DFT results

[r2SCAN+rVV10] Ba2CuAg in R3m: formation energy = -0.10 eV per atom
[r2SCAN] ScVP in Pnma (remark: the magnetic order is undecided): largest atomic moment = 0.35 μB, magnetisation = 0.00 T, size of the spin polarisation at Fermi level = 0.00 %, lead of parallel spins over the best other order = 0.0 meV per magnetic atom
[Boltzmann equation in PET-OMat, on a structure that the potential relaxed and DFT didn't] beta-AuSe in C2/m, temperature: 300: mean width of the phonons, as a share of their frequency, at 300 K by the Boltzmann equation in a learned potential = 1.56 %, share of the lattice thermal conductivity that is tunnelling between modes at 300 K by the Boltzmann equation in a learned potential = 0.70 %, share of the heat-carrying phonons' scattering that is by four-phonon collisions at 300 K by the Boltzmann equation in a learned potential = 16.5 %, free path beyond which half of the heat is carried at 300 K by the Boltzmann equation in a learned potential = 27.6 nm
[phonons at Γ and the response to a field (r2SCAN+rVV10)] Rb2SeS2 in Cmc21: static permittivity, as AMSET was given it = 6.9, polar phonon's effective energy = 18 meV
[r2SCAN+rVV10] MgZnSe2 in Pmn21, (122) surface: surface energy = 0.59 J/m²
[r2SCAN+rVV10] palladium(II) selenide in P42/m: width of the hyperbolic range of photon energy = 0.00 eV, chroma C* = 2, lightness L* = 74, redness a* = 2, yellowness b* = 0.0, share of sunlight that a flat surface absorbs = 51 %
[r2SCAN with independent particles and HSE06's gap, at 589 nm] delafossite LaCuO2: birefringence at 589 nm, if that lies below the direct gap = 0.154, refractive index at 589 nm, if that lies below the direct gap = 2.12
[r2SCAN] YB12 in Fm-3m: phonon-limited resistivity at 300 K along the best direction in r2SCAN, with any correction for spin-orbit coupling = 8.87 μΩ cm
[r2SCAN] Ni3AlO6 in P21/m: shear modulus = 79 GPa, Young's modulus = 200 GPa
[r2SCAN] MgHgCd2S4 in I-42m: density = 4.84 g/cm³, energy above competing phases = 20 meV/atom, cohesive energy = 2.88 eV/atom
[r2SCAN] V5C2 (20-1) surface in C2/m: surface energy = 2.99 J/m²
[r2SCANh] RaSrTi2O6 in P4/mmm: volume = 12.5 Å³ per atom
[HSE06] Li2CdGeTe4 in I-42m: magnetic moment = 0.00 μB per atom
[isotropic Eliashberg theory in r2SCAN] r-TiAl2: superconducting temperature by isotropic Eliashberg theory in r2SCAN, with any correction for spin-orbit coupling = 0.0 K
[r2SCAN] CuInTeS in I212121: lattice thermal conductivity in its best direction at 300 K by the Boltzmann equation in r2SCAN = 5.76 W/(m K)
[r2SCAN with the gap of HSE06, with independent particles] K6CoSe4 in P63mc: film's extinction coefficient k at 193 nm = 1.00, film's refractive index n at 193 nm = 1.89
[r2SCAN] HgCd2Te3 in Cc: static dielectric constant = 14.3
[r2SCAN] RbNaZn3O4 in Cm: shear modulus = 38 GPa, Young's modulus = 100 GPa
[r2SCAN] HfTa4B6 in Cmmm: shear modulus = 235 GPa, Young's modulus = 556 GPa
[r2SCAN] Zr3In in Pm-3m: ratio of the second-greatest to the greatest of the three principal plasma energies = 1, share of sunlight that a flat surface absorbs = 38 %, transmittance of daylight through a film 10 nm thick = 21 %, plasmonic quality −ε1/ε2 at 532 nm = 0.135, reflectance at 532 nm = 56 %, contrast of the reflectance between polarisations at 532 nm = 0 points
[Meep, on r2SCAN] Ti6InBi in Pm-3: wire-grid extinction ratio at 365 nm = 27.3 dB, wire-grid transmittance at 365 nm = 66 %
[HSE06] CuSi2P3 in Cc: theoretical band gap = 0.98 eV
[r2SCAN] Ca3Ge2O7 in Cmc21, (001) surface: surface energy = 1.19 J/m²
[r2SCAN] MgZn4S5 in P3m1: lattice thermal conductivity along a at 300 K by the Boltzmann equation in r2SCAN = 22.89 W/(m K), lattice thermal conductivity along b at 300 K by the Boltzmann equation in r2SCAN = 22.89 W/(m K), lattice thermal conductivity along c at 300 K by the Boltzmann equation in r2SCAN = 13.04 W/(m K), free path beyond which half of the heat is carried at 300 K by the Boltzmann equation in r2SCAN = 246.3 nm, mean lattice thermal conductivity with one isotope of each element at 300 K by the Boltzmann equation in r2SCAN = 20.58 W/(m K), share of the heat-carrying phonons' scattering that is by four-phonon collisions at 300 K by the Boltzmann equation in r2SCAN = 11.8 %